Computed values

HSE06 predicts that LaRhGa4SiGe [P4mm] has a computed band gap E_g of 0.0 eV.
In the lab, bulk CdS (phase not stated) shows a band gap of 2.4 eV (direct, bulk). N12-SX predicts that a (11-20) slab of cadmium sulfide CdS [#160] (4.1 Å thin film) has a computed band gap E_g of 3.4 eV.
HSE06 predicts that a (100) film of Ti2Nb3Ru5 (about 13 Å thick ({211} on the underlying cubic axes), with Al for the outermost Ru) has a computed band gap E_g of 0.0 eV.
HSE06 predicts that a (0 1 0) slab of Mg2Zn3S4Se [#8] (3.9 Å thin film) has a computed band gap E_g of 4.1 eV.
HSE06 gives the potassium ruthenium bromide K2RuBr6 [#12] a computed band gap E_g of 1.5 eV.
HSE06 predicts that the indium gold bismuth antimonide In3Au6BiSb2 [#8] has a computed band gap E_g of 0.0 eV.
HSE06 gives the (101) surface of AuGaSe2 [I-42m] (15.4 Å film) a computed band gap E_g of 2.3 eV.
r2SCAN+rVV10 gives a (0 1 0) slab of K2BC3N3 [#43] (6.6 Å thin film) a computed band gap E_g of 2.8 eV.
HSEsol predicts that MgZn3SeTe3 [#25] has a computed band gap E_g of 2.2 eV.
LDA predicts that a film with its surfaces parallel to the (11-20) planes of calcium nitride Ca2N (about 7 Å thick, with strontium in place of the outermost calcium) has a computed band gap E_g of 0.0 eV.
r²SCAN predicts that a two-dimensional (2D) nanosheet of manganese cobalt oxide MnCoO4 [#12] (number of layers: 1) has a computed band gap E_g of 0.4 eV.
HISS predicts that intermetallic Ba3Al4 [#71] has a computed band gap E_g of 0.0 eV.